Simulation summary

Zn3Ta2O8 [C2/c], Sc substituting for Zn (site 2 of 2), 1 in 6 by r2SCAN meta-GGA -> substitution energy -2.74 eV
BaZrN2, (100)-oriented film, ~10 Å thick, outermost Ba replaced by Pb by sX-LDA -> theoretical min. direct gap 1.911 eV
AgCu7(100) slab [I4/mmm, #139], 5.5-Å-thick slab by r2SCAN meta-GGA -> density of states N(E) averaged over approximately EF ± 0.2 eV 0.296 states/eV per atom
IrAsTe [P2_13, #198], Se atom occupying an As lattice site (Se_As), 1 of 8 replaced by r2SCAN meta-GGA -> lattice parameter a 6.212 Å, avg. dopant–NN distance (4 neighbors) 2.591 Å, relative change in volume per atom 0.387 %
Cu2SiS3(010) slab [Fdd2, #43], 11.0-Å-thick slab by r2SCAN meta-GGA -> electron affinity χ 4.40 eV
Nb2Cr3Si [P6_3/mmc, #194], As atom occupying a Si lattice site (As_Si), 1 of 6 replaced by r2SCAN+rVV10 -> density of states N(E) averaged over approximately EF ± 0.4 eV 0.518 states/eV per atom
Ba6Mg2In [Fmmm, #69] by PET-MAD-S 1.6 (machine-learned potential) -> formation energy -0.17 eV atom⁻¹
CuCd2InS4 [I-42m], (100) surface, 11.3 Å film by GGA-PBEsol -> electron affinity χ 4.13 eV
La2FeSnO6(11-20) slab [R-3, #148], 11.6-Å-thick slab by r2SCAN meta-GGA (remark: not the ground state) -> ionization potential 5.07 eV
TaNbAsP [Pc, #7], Ti atom occupying a Ta lattice site (Ti_Ta) (site 1 of 2), 1 of 8 replaced by r2SCAN meta-GGA -> lattice parameter a 4.792 Å, b-axis lattice constant 9.588 Å, c 6.270 Å, avg. dopant–NN distance (6 neighbors) 2.559 Å, relative change in volume per atom -0.120 %
Pd5AgSe [P4/mmm, #123] by r2SCAN meta-GGA -> density of states N(E) averaged over approximately EF ± 0.4 eV 0.501 states/eV per atom
NbW3MoC5 [P3m1], neutral C vacancy (site 2 of 5), 40-atom cell, from the pure elements by PET-MAD-S 1.6 (machine-learned potential) -> formation energy 2.34 eV
At2Br, I atom occupying a Br lattice site (I_Br) in a sheet, 1 of 12 replaced by HSE06 hybrid DFT (remark: doubtful: it relaxed to a cell whose proportions differ from the given one's by over 8%) -> theoretical max. energy gap near EF 2.311 eV, theoretical HOMO-LUMO energy gap ΔEHL 2.311 eV
AgNCO [P2_1/m, #11], Se atom occupying a C lattice site (Se_C), 1 of 8 replaced by PBE0-1/3 (remark: doubtful) -> theoretical max. energy gap near EF 3.456 eV
W2V2S2Te5Se [Cm] by DFT-LDA -> density of states N(E) averaged over approximately EF ± 0.4 eV 0.551 states/eV per atom
Ta4AuC3 [P6_3/mmc, #194] by HSE12s -> density of states N(E) averaged over approximately EF ± 0.4 eV 0.330 states/eV per atom